Calculated properties

HSE gives W on In's site next to a vacancy of In in InGaZnO4 (P2/m) (Ga and Zn ordered in rows, charge +1, spin 1/2, on the In site with 6 O at a mean 2.19 Å and the In site with 6 O at a mean 2.19 Å, about C1 symmetry, nucleus: In with 6 O at 2.09 to 2.28 Å, 2.23 Å from the atom with the most spin) (remark: the isotropic part lacks core polarization) a smallest-magnitude principal component of the indium-115 hyperfine interaction of -71.4 MHz, a principal ¹¹⁵In hyperfine coupling constant of intermediate magnitude of -72.3 MHz and a largest-magnitude principal value of the ¹¹⁵In hyperfine tensor of -78.2 MHz.